Computed values

MgTi2Pt2 [P4/mbm], (100) surface plane, 3.8 Å film / HSE06 / DOS near E_F (about ±0.2 eV) 0.814 states/eV per atom
Hf2ZrNb2S10 [P3m1], Ta on the Nb site (Ta(Nb)) (site 1 of 2), 1 in 6 / PET-OMat-S (machine-learned potential) (remark: doubtful: it includes the strain energy of another functional's geometry) / energy of substitution -0.18 eV
cubic ZnS / r2SCAN / lattice parameter along the a axis 5.385 angstrom; vs expt.: a = 5.412 Å (3C)
BeCd4SSe4 [R3m] / HSE06 / calculated min. direct gap 1.761 eV
RhPt2Zn [R-3m], (10-10) surface plane, 7.9 Å film / r²SCAN+D3(BJ) / DOS near E_F (about ±0.2 eV) 0.925 states/eV per atom / largest single-site spin moment (m_max) 1.147 μ_B
CrWB8 [Pmmm] / LDA (remark: doubtful: it includes the strain energy of another functional's geometry) / energy relative to the composition-weighted average of CrB4 and WB4 in their Pnnm forms 22.84 meV atom⁻¹
Na4AuCoO5 [Cmcm], neutral O vacancy (3-fold site), 44-atom cell / HSE06 (remark: doubtful) / calculated largest spacing between adjacent energy levels near the Fermi level 1.866 eV
Al5AsTe2Se2 [Immm] / r2SCAN / DOS near E_F (about ±0.4 eV) 0.316 states/eV per atom / highest Γ-point phonon frequency of the simulation cell 271.7 cm⁻¹